Within DFT (PBE), tetragonal BaCu<sub>2</sub>Te<sub>2</sub> (space group I4/mmm) is found to have a V/N of 26.2 Å³ per atom.
orthorhombic KSc<sub>2</sub>F<sub>7</sub> (space group Cmmm) was studied in hybrid DFT (HSE06), where its calculated bandgap energy equals 8.34 eV.